Formula  Space group  Case  Theory  Result
CsKPbF6  P3m1, no. 156  -  DFT (r2SCAN)  average volume per atom 18 Å^3/atom
tin sesquioxide  C2/m, no. 12  under biaxial strain of +1% in the (001) plane  rVV10  lowest optical-branch frequency at the BZ center (negative for an imaginary mode) 60.28 cm-1
ordered Hg0.25Zn0.75Se0.75Te0.25  P3m1, no. 156  -  PET-MAD-S 1.6 (machine-learned potential)  G_VRH 22.27 GPa; E_Hill 58.53 GPa; single-crystal elastic constant C11 81.20 GPa; single-crystal elastic constant C12 38.38 GPa; single-crystal elastic constant C13 32.29 GPa; single-crystal elastic constant C33 105.1 GPa
ordered Rb2Te0.5Se0.5  P4/mmm, no. 123  -  DFT (PBEsol)  single-crystal elastic constant C33 24.19 GPa; single-crystal elastic constant C44 5.66 GPa; isotropic Poisson ratio (VRH) 0.304; v_L (polycrystal) 2.599 km/s; speed of sound (shear waves, polycrystal) 1.379 km/s; θ_D from the mean sound velocity 128.1 K
HfPdAgAl  F-43m, no. 216  under 5 GPa  GAM  lowest optical-branch frequency at the BZ center (negative for an imaginary mode) 130.3 cm-1
Cs2SiH6  Fm-3m, no. 225  -  DFT-LDA  K_0 23 GPa
LaCo2B2  I4/mmm, no. 139  under 12 GPa  DFT (PBEsol)  ρλ figure of merit for c-axis transport 8.466 10⁻¹⁶ Ω m²
TaMo5  Cmmm, no. 65  under 5 GPa  r2SCAN+D3(BJ)-ATM  average volume per atom 16 Å^3/atom
Rh6CuNiAl4  I4/mmm, no. 139  -  DFT (r2SCAN)  density of states N(E) averaged over approximately E_F ± 0.4 eV 0.505 states/eV per atom; DOS spin polarization near E_F -26.07 %; largest atomic spin magnetic moment 1.157 Bohr magnetons
ordered NiGa0.5Al0.5  P6_3/mmc, no. 194  -  rSCAN  density of states N(E) averaged over approximately E_F ± 0.2 eV 0.426 states/eV per atom; ΔE (vs. Fm-3m phase) 42.14 meV atom⁻¹
Sc2N  P-3m1, no. 164  at the lattice parameters of Sc2O  SevenNet-l3i5 (machine-learned potential)  lowest optical-branch frequency at the BZ center (negative for an imaginary mode) 180.2 cm-1
Li7O2Cl3  I4/mmm, no. 139  -  hybrid DFT (HSE06)  calculated energy band gap 6.6 eV
AgCuAl2Te4  I-42m, no. 121  -  DFT (r2SCAN)  hole effective mass m_h* harmonically averaged over directions 0.288 m0; G_VRH 21.44 GPa; E_Hill 56.64 GPa; single-crystal elastic constant C11 71.21 GPa; single-crystal elastic constant C12 45.27 GPa
InSbNAs  R3m, no. 160  -  DFT (PBEsol)  average volume per atom 22 Å^3/atom
Hf2NiAg  Fm-3m  -  PET-OMat-S (machine-learned potential)  E_form -0.1 eV atom⁻¹
Ga3SnCN3  Pm  -  hybrid DFT (HSE06)  calculated minimum direct energy gap 1.768 eV; hole effective mass m_h* harmonically averaged over directions 0.415 m0
ordered Mg0.5Zn0.5SiP2  I-4, no. 82  at the lattice parameters of CdZnSi2P4  HLE16  calculated minimum direct energy gap 2.572 eV
KMg4Bi3  P4/mmm, no. 123  -  DFT (r2SCAN)  average volume per atom 32 Å^3/atom
CaInICl2  Cmc21  -  hybrid DFT (HSE06)  calculated energy band gap 3.7 eV
Mo2ReS5Te  Cm, no. 8  -  HSE06+D3(BJ)  calculated energy band gap 0.0 eV
MnFe3Ni2Ge2  Fmmm, no. 69  -  DFT (r2SCAN)  mean interatomic distance between iron and its 12 nearest neighbouring atoms 2.575 Å
ScNiAs  F-43m, no. 216  at the lattice parameters of ScPdAs  DFT (r2SCAN)  ⟨d_NN⟩ 2.643 Å; mean distance d_avg of the 8 nearest atoms from the Ni site 2.643 Å
Cd3STe2  Imm2, no. 44  under biaxial strain of -3% in the (001) plane  PBEsol+D4+SOC  lowest optical-branch frequency at the BZ center (negative for an imaginary mode) 28.18 cm-1
TaNb2W2Ti  Cmmm, no. 65  -  PET-OMAD-S (machine-learned potential)  K_0 175 GPa